Calculated properties

HSE06 predicts that tetragonal perovskite TaNaO$_3$ has a calculated min. direct gap of 4.27 eV and a calculated SOC-corrected band gap of 3.67 eV. In experiments on TaNaO3 (orthorhombic, Pnma), the band gap is 4.1 eV (direct). In experiments on TaNaO3 (perovskite), the band gap is 4.0 eV (undoped photocatalyst).